Q: What does r2SCAN+rVV10 give for a slab model of the orthorhombic Pca21 HfO<sub>2</sub> (001) surface (free-standing, 12 cation layers) (P ∥ c, 1×2 cell, 1 O²⁻ moved (P− face → P+ face) per 52 Å²) (remark: not checked against measurements)?
A: The distance between cation planes 7 and 8, counting from the positively polarised side is 2.518 angstrom, the distance between cation planes 8 and 9, counting from the positively polarised side is 2.518 angstrom, the distance between cation planes 9 and 10, counting from the positively polarised side is 2.519 angstrom, the distance between cation planes 10 and 11, counting from the positively polarised side is 2.532 angstrom and the distance between cation planes 11 and 12, counting from the positively polarised side is 2.701 angstrom.

Task: estimate the r2SCAN+rVV10 result for a slab model of the orthorhombic Pca21 Hf<sub>0.5</sub>Zr<sub>0.5</sub>O<sub>2</sub> (111) surface (free-standing, 8 cation layers) (P ∥ c, alternating Hf/Zr planes, 1 × (OH⁻ on the P+ face, H⁺ on the P− face) adsorbed per 45 Å²) (remark: not checked against measurements).
Answer: distance between cation planes 7 and 8, counting from the positively polarised side 2.937 angstrom